Calculated properties

PBE0 run on PbFCl-type NdOCl finished: formation enthalpy = -3.24 eV atom⁻¹; vs lab value: formation enthalpy -241.7 kcal/mol (298 K)
r2SCAN+U run on monoclinic BaWO4 (space group P21/c) finished: formation enthalpy = -2.78 eV atom⁻¹; vs lab value: BaWO4 (I41/a): formation enthalpy -402 kcal/mol (298 K)
r2SCAN+U run on trigonal Mg10Ni9O21 (space group P-3c1) finished: formation enthalpy = -2.05 eV atom⁻¹
DFT-r2SCAN run on monoclinic Ca2YC6 (space group C2/m) finished: formation enthalpy = -0.22 eV atom⁻¹
r2SCAN+rVV10 run on orthorhombic Ba5P4 (space group Cmce) finished: formation enthalpy = -1.29 eV atom⁻¹
r2SCAN+rVV10 run on rhombohedral CaGeTe2 (space group R-3m) finished: formation enthalpy = -0.90 eV atom⁻¹
DFT-r2SCAN run on triclinic BaTiO(BO3)F (space group P1) finished: formation enthalpy = -3.21 eV atom⁻¹
DFT-r2SCAN run on alpha-GdB3O6 finished: formation enthalpy = -2.94 eV atom⁻¹
r2SCAN+rVV10 run on MgIn2Te4 (space group I-4) finished: formation enthalpy = -0.61 eV atom⁻¹
DFT-PBEsol run on tetragonal NbMo3N2 (space group P4mm) finished: formation enthalpy = -0.63 eV atom⁻¹
r2SCANh run on tetragonal Hg5Zn7S12 (space group I-4) finished: formation enthalpy = -0.69 eV atom⁻¹
r2SCAN+U run on monoclinic Rb2V2WTeO12 (space group C2) finished: formation enthalpy = -2.10 eV atom⁻¹
DFT-r2SCAN run on monoclinic La3BiO3 (space group C2/c) finished: formation enthalpy = -3.06 eV atom⁻¹
r2SCAN+rVV10 run on Rb7Th2PSe10 (space group Cm) finished: formation enthalpy = -1.46 eV atom⁻¹
DFT-r2SCAN run on monoclinic LaSmTa2O8 (space group P2) finished: formation enthalpy = -3.52 eV atom⁻¹
DFT-r2SCAN run on CuAu-type MgIn finished: formation enthalpy = -0.14 eV atom⁻¹
DFT-r2SCAN run on tetragonal Ag2InAlTe4 (space group I-4) finished: formation enthalpy = -0.41 eV atom⁻¹
r2SCAN+rVV10 run on tetragonal HgZn2Be7Te10 (space group P-4m2) finished: formation enthalpy = -0.42 eV atom⁻¹
DFT-r2SCAN run on tetragonal BaSrAg2O4 (space group P4/mmm) finished: formation enthalpy = -1.64 eV atom⁻¹
DFT-r2SCAN run on orthorhombic Zr4O5N2 (space group Fmm2) finished: formation enthalpy = -3.10 eV atom⁻¹
DFT-r2SCAN run on hexagonal Ir2B (space group P63/mmc) finished: formation enthalpy = -0.16 eV atom⁻¹
DFT-r2SCAN run on Cs3YBiSb (space group Pmmm) finished: formation enthalpy = -0.48 eV atom⁻¹
r2SCAN+rVV10 run on In2AlAsSe3 (space group P2221) finished: formation enthalpy = -0.69 eV atom⁻¹
DFT-r2SCAN run on orthorhombic Sc7SiS5 (space group Cmcm) finished: formation enthalpy = -1.78 eV atom⁻¹
DFT-r2SCAN run on trigonal Li5B4 (space group P-3m1) finished: formation enthalpy = -0.07 eV atom⁻¹
r2SCAN+rVV10 run on cubic LaRu3C (space group Pm-3m) finished: formation enthalpy = -0.05 eV atom⁻¹
DFT-r2SCAN run on MgZnNb2N4 (space group R3m) finished: formation enthalpy = -0.92 eV atom⁻¹
r2SCAN+U run on Lu3Cu6ScIn2O12 (space group C2/m) finished: formation enthalpy = -2.23 eV atom⁻¹
r2SCAN+U run on monoclinic ZnFeO(PO4) (space group Cc) finished: formation enthalpy = -2.07 eV atom⁻¹
DFT-r2SCAN run on trigonal Zr2MnCo4SnSb2 (space group P3m1) finished: formation enthalpy = -0.42 eV atom⁻¹
r2SCANh run on trigonal Ca2Mg3WC4 (space group P-3m1) finished: formation enthalpy = -0.01 eV atom⁻¹
DFT-r2SCAN run on monoclinic YGeSbTe4 (space group P21/m) finished: formation enthalpy = -0.64 eV atom⁻¹